First-principles data

crystal  symmetry  system  theory  remark  result
zinc-blende InAs  F-43m  substitutional silicon on the arsenic site (SiAs), defects of charge -1 at 1 × 10²⁰ cm⁻³, no scattering by free electrons or holes  HSE06 (partly with r2SCAN force constants) + T-matrix and Boltzmann transport  the same calculation in r2SCAN missed its lab check on dopants that give free carriers; the defect's scattering is probably a little low  mean defect-induced phonon scattering rate at 0.5 THz 0.013 ns⁻¹; mean defect-induced phonon scattering rate at 1 THz 0.30 ns⁻¹; mean defect-induced phonon scattering rate at 1.5 THz 9.2 ns⁻¹; mean defect-induced phonon scattering rate at 2 THz 16 ns⁻¹
4H-SiC  -  substitutional manganese on the silicon site (MnSi), 1×10²⁰ defects per cm³ on Si k sites of the 4H polytype, -2 charge state, 5 unpaired electrons each, excluding scattering by free carriers  r2SCAN + T-matrix and Boltzmann transport  this method missed its lab check on dopants that give free carriers; the defect's scattering is probably a little low; leaves out scattering by the defect's spin or reorientation  mean defect-induced phonon scattering rate at 2 THz 0.21 ns⁻¹; mean defect-induced phonon scattering rate at 3 THz 1.5 ns⁻¹; mean defect-induced phonon scattering rate at 4 THz 9.6 ns⁻¹; mean defect-induced phonon scattering rate at 6 THz 310 ns⁻¹; mean defect-induced phonon scattering rate at 8 THz 88 ns⁻¹; mean defect-induced phonon scattering rate at 12 THz 99 ns⁻¹
wurtzite GaN  P63mc  substitutional barium on the gallium site (BaGa), defects of charge -1 at 1 × 10²⁰ cm⁻³, no scattering by free electrons or holes  PBEsol (partly with r2SCAN force constants) + T-matrix and Boltzmann transport  the same calculation in r2SCAN missed its lab check on dopants that give free carriers; the defect's scattering is probably a little low; from a small supercell, whose images affect the defect strongly  mean defect-induced phonon scattering rate at 1 THz 0.57 ns⁻¹; mean defect-induced phonon scattering rate at 1.5 THz 6.3 ns⁻¹; mean defect-induced phonon scattering rate at 2 THz 170 ns⁻¹; mean defect-induced phonon scattering rate at 3 THz 72 ns⁻¹; mean defect-induced phonon scattering rate at 4 THz 72 ns⁻¹; mean defect-induced phonon scattering rate at 6 THz 61 ns⁻¹
diamond cubic Si  Fd-3m  interstitial Cu, charge +1, no free-carrier scattering, 1e20 defects/cm³  PBEsol (partly with r2SCAN force constants) + T-matrix and Boltzmann transport  the same calculation in r2SCAN missed its lab check on dopants that give free carriers  mean defect-induced phonon scattering rate at 1 THz 0.43 ns⁻¹; mean defect-induced phonon scattering rate at 1.5 THz 13 ns⁻¹; mean defect-induced phonon scattering rate at 2 THz 330 ns⁻¹; mean defect-induced phonon scattering rate at 3 THz 34 ns⁻¹; mean defect-induced phonon scattering rate at 4 THz 57 ns⁻¹; mean defect-induced phonon scattering rate at 6 THz 81 ns⁻¹
corundum-type Ga2O3  -  substitutional zirconium on the gallium site (ZrGa), defects of charge +1 at 1 × 10²⁰ cm⁻³, no scattering by free electrons or holes  PBEsol (partly with r2SCAN force constants) + T-matrix and Boltzmann transport  the same calculation in r2SCAN missed its lab check on dopants that give free carriers; the defect's scattering is probably a little low  mean defect-induced phonon scattering rate at 1.5 THz 0.56 ns⁻¹; mean defect-induced phonon scattering rate at 2 THz 2.2 ns⁻¹; mean defect-induced phonon scattering rate at 3 THz 46 ns⁻¹; mean defect-induced phonon scattering rate at 4 THz 67 ns⁻¹; mean defect-induced phonon scattering rate at 6 THz 37 ns⁻¹; mean defect-induced phonon scattering rate at 8 THz 92 ns⁻¹
2H-AlN  -  substitutional arsenic on the aluminum site (AsAl), defect charge -2, As in a relaxed off-site position, scattering by free carriers excluded, 1e20 defects per cm³  HSE06 (partly with r2SCAN force constants) + T-matrix and Boltzmann transport  the same calculation in r2SCAN missed its lab check on dopants that give free carriers; the defect's scattering is probably a little low; from a small supercell, whose images affect the defect strongly  mean defect-induced phonon scattering rate at 2 THz 6.7 ns⁻¹; mean defect-induced phonon scattering rate at 3 THz 240 ns⁻¹; mean defect-induced phonon scattering rate at 4 THz 120 ns⁻¹; mean defect-induced phonon scattering rate at 6 THz 220 ns⁻¹; mean defect-induced phonon scattering rate at 8 THz 200 ns⁻¹; mean defect-induced phonon scattering rate at 12 THz 180 ns⁻¹
zinc-blende InP  F-43m  substitutional tin on the indium site (SnIn), defects of charge +1 at 1 × 10²⁰ cm⁻³, no scattering by free electrons or holes  HSE06 (partly with r2SCAN force constants) + T-matrix and Boltzmann transport  the same calculation in r2SCAN missed its lab check on dopants that give free carriers; the defect's scattering is probably a little low  mean defect-induced phonon scattering rate at 0.5 THz 0.0027 ns⁻¹; mean defect-induced phonon scattering rate at 1 THz 0.053 ns⁻¹; mean defect-induced phonon scattering rate at 1.5 THz 0.73 ns⁻¹; mean defect-induced phonon scattering rate at 2 THz 9.4 ns⁻¹; mean defect-induced phonon scattering rate at 3 THz 20 ns⁻¹
cubic GaAs  -  substitutional zinc on the gallium site (ZnGa), defects of charge -1 at 1 × 10²⁰ cm⁻³, no scattering by free electrons or holes  PBEsol (partly with r2SCAN force constants) + T-matrix and Boltzmann transport  the same calculation in r2SCAN missed its lab check on dopants that give free carriers; the defect's scattering is probably a little low; the change in the bonds probably reaches beyond the atoms calculated  mean defect-induced phonon scattering rate at 0.5 THz 0.0037 ns⁻¹; mean defect-induced phonon scattering rate at 1 THz 0.076 ns⁻¹; mean defect-induced phonon scattering rate at 1.5 THz 1.0 ns⁻¹; mean defect-induced phonon scattering rate at 2 THz 7.3 ns⁻¹; mean defect-induced phonon scattering rate at 3 THz 15 ns⁻¹; mean defect-induced phonon scattering rate at 4 THz 0.58 ns⁻¹
wurtzite ZnO  P63mc  interstitial H, charge +1, no free-carrier scattering, 1e20 defects/cm³  PBEsol (partly with r2SCAN force constants) + T-matrix and Boltzmann transport  the same calculation in r2SCAN missed its lab check on dopants that give free carriers; the defect's scattering is probably a little low; rough, as an atom is too loosely held to be harmonic  mean defect-induced phonon scattering rate at 1.5 THz 130 ns⁻¹; mean defect-induced phonon scattering rate at 2 THz 70 ns⁻¹; mean defect-induced phonon scattering rate at 3 THz 54 ns⁻¹; mean defect-induced phonon scattering rate at 4 THz 49 ns⁻¹
alpha-Al2O3  -  substitutional phosphorus on the aluminum site (PAl), defect charge -2, P in a relaxed off-site position, scattering by free carriers excluded, 1e20 defects per cm³  r2SCAN + T-matrix and Boltzmann transport  this method missed its lab check on dopants that give free carriers; the defect's scattering is probably a little low  mean defect-induced phonon scattering rate at 2 THz 2.4 ns⁻¹; mean defect-induced phonon scattering rate at 3 THz 15 ns⁻¹; mean defect-induced phonon scattering rate at 4 THz 78 ns⁻¹; mean defect-induced phonon scattering rate at 6 THz 300 ns⁻¹; mean defect-induced phonon scattering rate at 8 THz 260 ns⁻¹; mean defect-induced phonon scattering rate at 12 THz 240 ns⁻¹
MgO  Fm-3m  iron in an interstitial position (Fe_i), charge state +2, 4 unpaired electrons, free-carrier scattering neglected, defect concentration 1 × 10²⁰ cm⁻³  HSE06 (partly with r2SCAN force constants) + T-matrix and Boltzmann transport  the same calculation in r2SCAN missed its lab check on dopants that give free carriers; the defect's scattering is probably a little low; leaves out scattering by the defect's spin or reorientation  mean defect-induced phonon scattering rate at 2 THz 240 ns⁻¹; mean defect-induced phonon scattering rate at 3 THz 220 ns⁻¹; mean defect-induced phonon scattering rate at 4 THz 290 ns⁻¹; mean defect-induced phonon scattering rate at 6 THz 250 ns⁻¹; mean defect-induced phonon scattering rate at 8 THz 240 ns⁻¹; mean defect-induced phonon scattering rate at 12 THz 300 ns⁻¹
ZnInGaO4  R3m  substitutional sodium on the zinc site (NaZn), ordered cell, defect charge -1, defect density 1e20 cm⁻³, scattering by free carriers not included  r2SCAN + T-matrix and Boltzmann transport  this method missed its lab check on dopants that give free carriers; the defect's scattering is probably a little low; the change in the bonds probably reaches beyond the atoms calculated; the real, disordered material conducts heat much less well  mean defect-induced phonon scattering rate at 0.5 THz 0.013 ns⁻¹; mean defect-induced phonon scattering rate at 1 THz 0.18 ns⁻¹; mean defect-induced phonon scattering rate at 1.5 THz 0.99 ns⁻¹; mean defect-induced phonon scattering rate at 2 THz 2.3 ns⁻¹; mean defect-induced phonon scattering rate at 3 THz 23 ns⁻¹; mean defect-induced phonon scattering rate at 4 THz 18 ns⁻¹
cubic BAs  F-43m  interstitial Si, charge +2, no free-carrier scattering, 1e20 defects/cm³  HSE06 (partly with r2SCAN force constants) + T-matrix and Boltzmann transport  the same calculation in r2SCAN missed its lab check on dopants that give free carriers; from a small supercell, whose images affect the defect strongly  mean defect-induced phonon scattering rate at 1.5 THz 0.24 ns⁻¹; mean defect-induced phonon scattering rate at 2 THz 0.85 ns⁻¹; mean defect-induced phonon scattering rate at 3 THz 7.0 ns⁻¹; mean defect-induced phonon scattering rate at 4 THz 75 ns⁻¹; mean defect-induced phonon scattering rate at 6 THz 120 ns⁻¹; mean defect-induced phonon scattering rate at 8 THz 92 ns⁻¹
c-In2O3  -  substitutional aluminum on the indium site (AlIn), In site with S6 symmetry, charge state +2, free-carrier scattering neglected, defect concentration 1 × 10²⁰ cm⁻³  HSE06 (partly with r2SCAN force constants) + T-matrix and Boltzmann transport  the same calculation in r2SCAN missed its lab check on dopants that give free carriers; the defect's scattering is probably a little low; rough, as an atom is too loosely held to be harmonic  mean defect-induced phonon scattering rate at 0.5 THz 3.9 ns⁻¹; mean defect-induced phonon scattering rate at 1 THz 360 ns⁻¹; mean defect-induced phonon scattering rate at 1.5 THz 49 ns⁻¹; mean defect-induced phonon scattering rate at 2 THz 38 ns⁻¹; mean defect-induced phonon scattering rate at 3 THz 110 ns⁻¹; mean defect-induced phonon scattering rate at 4 THz 110 ns⁻¹
zinc-blende Ge0.5Si0.5  -  substitutional chromium on the silicon site (CrSi), ordered configuration, charge state 0, spin S = 2/2, n_def = 1 × 10²⁰ cm⁻³  HSE06 (partly with r2SCAN force constants) + T-matrix and Boltzmann transport  the same calculation in r2SCAN missed its lab check; leaves out scattering by the defect's spin or reorientation; from a small supercell, whose images affect the defect strongly; the real, disordered material conducts heat much less well  mean defect-induced phonon scattering rate at 0.5 THz 0.034 ns⁻¹; mean defect-induced phonon scattering rate at 1 THz 0.63 ns⁻¹; mean defect-induced phonon scattering rate at 1.5 THz 5.3 ns⁻¹; mean defect-induced phonon scattering rate at 2 THz 180 ns⁻¹; mean defect-induced phonon scattering rate at 3 THz 97 ns⁻¹; mean defect-induced phonon scattering rate at 4 THz 76 ns⁻¹
BN  F-43m  Cr on B's site, charge +1, 2 unpaired electrons, no free-carrier scattering, 1e20 defects/cm³  HSE06 (partly with r2SCAN force constants) + T-matrix and Boltzmann transport  the same calculation in r2SCAN missed its lab check on dopants that give free carriers; the defect's scattering is probably a little low; leaves out scattering by the defect's spin or reorientation; from a small supercell, whose images affect the defect strongly  mean defect-induced phonon scattering rate at 3 THz 0.61 ns⁻¹; mean defect-induced phonon scattering rate at 4 THz 2.9 ns⁻¹; mean defect-induced phonon scattering rate at 6 THz 100 ns⁻¹; mean defect-induced phonon scattering rate at 8 THz 340 ns⁻¹; mean defect-induced phonon scattering rate at 12 THz 77 ns⁻¹; mean defect-induced phonon scattering rate at 16 THz 100 ns⁻¹